Task: estimate the PBE0-D3(BJ) result for the gas-phase reaction ZrF4(PH3) → ZrF4 + PH3.
Answer: interatomic distance from zirconium to the phosphorus atom of the leaving ligand in the reactant 2.994 Å, total bond order to the leaving ligand (Wiberg-Mayer analysis) 0.28, reciprocal of the compliance constant of the bond that breaks 34 N/m, Bader charge of the leaving ligand in the reactant 0.09 e and vertical electronic dissociation energy (unrelaxed fragments) 60 kJ mol⁻¹